{"formula": "4H-SiC", "case": "Ga dopant on a C site, 4H polytype, hexagonal (h) C site, charge +2, 3 unpaired electrons, no free-carrier scattering, 1e20 defects/cm³, averaged over directions", "xc": "r²SCAN + T-matrix and Boltzmann transport", "remark": "this method missed its lab check on dopants that give free carriers; the defect's scattering is probably a little low; leaves out scattering by the defect's spin or reorientation", "κL reduction at 300 K [%]": 61, "increase in thermal resistivity at 300 K [m K/kW]": 3.7}